Calculated properties

compound  functional  remark  log10 of the backward rate constant in site⁻¹ s⁻¹ at 300 °C and unit coverages
the reaction Ti(CH3)(NH3)Cl3* → Ti(CH3)Cl3* + NH3* on N/Ti-terminated TiN(100)  harmonic transition-state theory on RPBE//rev-vdW-DF2  a lower minimum than the products' lies just after the saddle; only an estimate, as no saddle converged  11.2